Computed values

Within r²SCAN+rVV10, an O atom (bonded to C) of intact adsorbed CO on clean (110) surface of NiAl (coverage 1.08 per nm²) is found to have a bond length d(O-C) of 1.15 Å and a z coordinate relative to the highest non-hydrogen atom of the slab without adsorbate of 2.9 Å.

the reaction 2 NH* → NH2* + N* on N-terminated ε-TaN(10-11) was studied in rev-vdW-DF2 (remark: a much lower path may exist), where its d(N–H) at the transition state for the bond being cleaved equals 1.37 Å, its TS N···H distance (bond formation) equals 1.20 Å, its imaginary frequency of the transition state (magnitude, rigid slab) equals 1072 1/cm, its Bader charge on the adsorbate in the transition state (net) equals -1.86 e and its ΔE_ZPE‡ for the forward reaction equals -0.08 eV.

Within RPBE//r²SCAN+rVV10, the etch step *TaCl3 + *Cl → TaCl4(g) (the Ta is an adatom, and takes Cl from the terrace) on Ta(110) with 4.9 Cl/nm² on the terrace (1.23 nm² cell) (remark: not checked against measurements; a higher saddle may lie on the way; the product is barely a minimum) is found to have an activation energy of the reverse reaction, measured from the adsorbed products of 0.03 eV.

Within rev-vdW-DF2, the band of the N-C stretch of CH2 bonded to C and N (mixed with the rock of CH3 bonded to C; the lower in wavenumber of 2 such; one mode per cell) at the reacting site after the step O-H* + Hf(NEtMe)4 → O-Hf(NEtMe)3* + HNEtMe on α-cristobalite SiO₂(101) surface with 4.9 single silanol groups per nm² (1.6 nm² cell) (remark: not checked against measurements; the product may have lower forms) is found to have an out-of-plane IR intensity per cell of 61 km/mol.

Within r²SCAN+rVV10, GaN (wurtzite), Mg content 25% and W content 8.33% of cation sites (stress-free, one quasi-random Ga32Mg12W4N48 cell) (remark: the same calculation in HSE06 missed its lab check) is found to have a calculated E_g (counting any defect levels) of 0.8 eV.

Within ωB97M-V//ωB97X-D3(BJ), dissociative electron ionisation of an isolated NiI molecule (products: Ni, I⁺, 2 e⁻) (remark: not checked against measurements; includes a large, rough spin-orbit shift) is found to have a thermodynamic threshold (T = 0 K) of 13.28 eV.

O interstitial (O_i) near the interface, o-HfO₂(100) on a-SiO₂ (1.3 Å into the amorphous SiO2 from interface 1, bonded to 1 O + 1 Si at charge 0, bonded to 1 Hf + 1 Si at charge -2) was studied in HSE06 (remark: one site in one model; a metastable level; this method missed its lab check), where its Fermi level above the amorphous SiO₂ VBM at which charge states -1 and -2 have equal formation energy equals 2.08 eV and its E_c − E(-1/-2), amorphous SiO₂ equals 5.40 eV.

SiBrI3 adsorbed on Si-terminated hexagonal MoSi2(10-11) was studied in r²SCAN+rVV10//rev-vdW-DF2 (remark: the same calculation in rev-vdW-DF2 missed its lab check), where its adsorption energy E_ads (negative = bound) equals -0.73 eV and its reaction energy of formation from gaseous HBr, SiH₄, HI and H₂ equals -3.57 eV.